Simulation summary

formula & symmetry & system & functional & remark & net spin magnetisation per cell [μB] \\
\hline
tetragonal YFeC & P4$_2$/mmc & Sr$_{Y}$, 1 in 8 & TM & doubtful & 9.717 \\